Simulation summary

| Formula | Case | Theory | Remark | Result |
|---|---|---|---|---|
| silicon (Si) | Pt–O defect pair (Pt<sub>Si</sub>–O<sub>i</sub>), charge +1, spin 1/2, about Cs symmetry, nucleus: Si with 1 Pt at 2.33 Å and 3 Si at 2.35 to 2.37 Å, 2.33 Å from the atom with the most spin | DD-PBE0 on HSE06 geometries | probably depends on the cell's size | net spin on the atom (in its Voronoi cell) 0.101 electrons |
| amorphous Al<sub>2</sub>O<sub>3</sub> with 7.2×10¹⁴ OH/cm² | reaction ZnEt2 → ZnEt* + Et* (ZnEt2 = diethylzinc), in-plane cell area 1.11 nm², pressure of the gas 10 Pa | transition-state theory on rev-vdW-DF2//r2SCAN+rVV10 | this method missed its lab check on sticking probabilities; a higher saddle may lie on the way; a lower path may exist; one patch of a glass that a learned potential made; other bonds change too; the product can fall back, so it assumes a further step that takes 1 s; the product is barely a minimum; the slab has a lower form; with estimated vibrations | log10 of the net rate per site in s⁻¹, ignoring competing reactions (150 °C) -18.9; log10 of the net rate per site in s⁻¹, ignoring competing reactions (250 °C) -18.1; log10 of the net rate per site in s⁻¹, ignoring competing reactions (350 °C) -17.5; log10 of the net rate per site in s⁻¹, ignoring competing reactions (450 °C) -17.0 |
| the reaction Ru(PhEt)(chd)(g) + 5/2 CH3OH(g) → Ru(s) + 7 C2H4(g) + 5/2 CO(g) | PhEt: ethylbenzene, chd: 1,3-cyclohexadiene | ωB97M-V with measured sublimation enthalpies | this method missed its lab check | reaction enthalpy at 298 K 3.81 eV |
| La/Nb co-doped tetragonal Hf<sub>0.5</sub>Zr<sub>0.5</sub>O<sub>2</sub> (P42/nmc) with 12.5% La and 12.5% Nb on the cation sites | fully relaxed, single Hf<sub>12</sub>Zr<sub>12</sub>La<sub>4</sub>Nb<sub>4</sub>O<sub>64</sub> SQS | r2SCAN meta-GGA | the same calculation in r2SCAN+rVV10 missed its lab check; the tetragonal cell is distorted, and is tetragonal only on average | mean static permittivity (at fixed strain) 49.8; lowest principal static permittivity (at fixed strain) 23.7; middle principal static permittivity (at fixed strain) 42.5; highest principal static permittivity (at fixed strain) 83.3 |
| isolated system of one neutral nickel atom and one neutral osmium atom | energetically lowest electronic state obtained | scalar-relativistic r2SCAN | - | highest occupied orbital energy (0.35 Å apart) -5.51 eV; highest occupied orbital energy (0.4 Å apart) -5.61 eV; highest occupied orbital energy (0.45 Å apart) -5.26 eV; highest occupied orbital energy (0.5 Å apart) -4.89 eV; highest occupied orbital energy (0.6 Å apart) -4.76 eV; highest occupied orbital energy (0.7 Å apart) -5.09 eV |
| the reaction CH2C(CH2)NH2* → CH2C(CH2)NH* + H* on Si-terminated CoSi2(111) | - | r2SCAN+rVV10//rev-vdW-DF2 | not checked against measurements | reaction energy (each species adsorbed separately) -0.22 eV |
| β-Si<sub>3</sub>N<sub>4</sub>(0001) surface with 6.0 NH<sub>2</sub> and 6.0 NH groups per nm² | Cl atom (in ClHSi; bonded to Si; accepting 2 H bonds from N) of the adsorbed product of the step N-H* + N-SiHCl2* → (N)2SiHCl* + HCl (earlier: SiHCl3 binds at N-H and loses Cl as HCl), surface coverage 0.67 nm⁻² | HSE06 ΔSCF on r2SCAN+rVV10 geometries | its lab check passed, but had no case like this; the product may have lower forms | core-level Cl 2p3/2 binding energy (from the vacuum level of the adsorbate-free surface, calibrated to one measured line) 203.44 eV |
| gas-phase dissociative ionization e⁻ + TaMe3 → TaMe2⁺ + CH3 + 2 e⁻ | - | ωB97M-V//ωB97X-D3(BJ) | not checked against measurements; a ground state's spin is unsure; spin-contaminated | thermochemical threshold energy at 0 K 9.77 eV |